According to HISS, NbPt2Pd6(001) surface [#12] (d_slab = 11.8 Å) has a theoretical E_gap of 0.00 eV. At the HSE06 level, YbPb(110) surface [#123] (d_slab = 7.5 Å) (remark: doubtful: it includes the strain energy of another functional's geometry) shows a surface formation energy of 0.55 J m-2. According to PET-OMat-S (machine-learned potential), Cd substituting for Bi (site 2 of 2) in ScBi2InO6 [R3] (1 in 8) has a substitution energy E_sub of 0.79 eV. According to r²SCAN, neutral rhodium on the copper site (RhCu) in Mg4Rh2AuCu [#166] (32-atom simulation cell) has a density of electronic states g(E) within roughly 0.4 eV on either side of the Fermi level of 0.311 states/eV per atom. At the r2SCAN+SOC level, Pt7Ge [Fm-3m] shows a density of electronic states g(E) within roughly 0.4 eV on either side of the Fermi level of 0.888 states/eV per atom. According to HSE06, the (010) surface of La3Ga3Ge [Imm2] (6.6 Å film) has a work function φ of 3.39 eV. According to PBEsol, Ti10SiGe [C2/m] has a density of electronic states g(E) within roughly 0.4 eV on either side of the Fermi level of 1.294 states/eV per atom and a mixing energy relative to Ti5Si and Ti5Ge in the Cmmm structure of 1.423 meV atom⁻¹. According to r2SCAN+D3(BJ), a neutral lithium self-interstitial (Li_i) in Li2MgTiO4 [#119] (relative to the pure elements, supercell of 40 atoms) has a formation energy of 0.37 eV. At the PBEsol level, neutral calcium on the tantalum site (CaTa) in Ca2LaTaN4 [#31] (relative to the pure elements, supercell of 32 atoms) shows a formation energy of 7.32 eV. According to HSE12s, a sheet of Ca2MnBr6 [C2/m] (1 layer) has a theoretical E_gap of 5.34 eV. At the r²SCAN level, a gallium dopant on an antimony site (GaSb) in Pd2InSb [#187] (on 1 of 8 sublattice sites) shows a density of electronic states g(E) within roughly 0.4 eV on either side of the Fermi level of 0.453 states/eV per atom. At the PBEsol level, a calcium dopant on a strontium site (CaSr) in SrMgPt2Zn [#119] (on 1 of 5 sublattice sites) shows a substitution energy E_sub of 0.00 eV. At the PBEsol+D3(BJ) level, a thallium dopant on an indium site (TlIn) in chalcopyrite CuInS2 [#122] (25% Tl-doped) shows a theoretical electronic gap between occupied and empty levels of 0.000 eV. At the HSE06 level, CdZn3Se2Te2 [#156] shows an E_f of -0.67 eV/atom. At the r²SCAN level, Ta2NiAl3(10-10) surface [#194] (d_slab = 4.4 Å) shows a work function φ of 4.29 eV. According to PBEsol, CaRhSb2 [#129] (remark: doubtful) has a density of electronic states g(E) within roughly 0.2 eV on either side of the Fermi level of 0.671 states/eV per atom.